DFT results

compound  symmetry  system  lab value  functional  remark  result
MgAgN  P6₃/mmc  -  -  DFT (PBEsol)  -  V/N 14 Å3/atom
PbSi3C2Ge2  P3m1  -  -  rev-vdW-DF2  -  a-axis length 3.192 Å; c-axis length 15.06 Å; mass density 5.759 g/cc; mean nearest-neighbour distance 2.164 Å; shortest Pb–neighbor distance in the first coordination shell 2.452 Å; maximum distance from Pb to its first-shell neighbors 2.452 Å
chromium vanadate  P4̄2₁m  -1.2% biaxial strain in the (100) plane  unstrained CrVO4 (Cmcm): ordered moment = 2.1 μB (for Cr, 4.2 K)  DFT (PBE)  -  electronic DOS in a window of about ±0.4 eV centered on the Fermi energy 0.376 states/eV per atom; spin polarisation of the electronic states near the Fermi level 73.48 %; max. atomic spin moment m_s 2.301 μB; strain energy E_s 2.399 meV atom⁻¹; average in-plane stress (σ_xx + σ_yy)/2 (tensile > 0) -3.214 GPa
Ge₅Si  Imm2  +1% biaxial strain in the (001) plane  -  GFN1-xTB (tight binding)  -  V/N 24 Å3/atom
Ru₃Ta  Pm3̄m  +1.5% uniaxial strain along [110]  -  vdW-DF-C09  doubtful: the k-mesh, or the interpolation on it, may be too coarse  strain energy E_s 3.767 meV atom⁻¹; uniaxial stress (+ tensile, − compressive) 5.439 GPa
tetragonal platinum(II) sulfide  -  +3% biaxial strain in the (100) plane, other dimensions held  -  DFT (PBEsol)  without LO-TO splitting  maximum zone-center phonon frequency (no LO-TO splitting) 421 1/cm
NaPbO₂  P4/mmm  -  -  DFT (PBEsol)  -  C13 42.41 GPa; C33 310.5 GPa; C44 49.71 GPa
Os₂CsO₆  Fd3̄m  +1.5% biaxial strain in the (001) plane  -  DFT (PBEsol)  -  electronic DOS in a window of about ±0.4 eV centered on the Fermi energy 0.608 states/eV per atom; strain energy E_s 4.967 meV atom⁻¹; average in-plane stress (σ_xx + σ_yy)/2 (tensile > 0) 3.792 GPa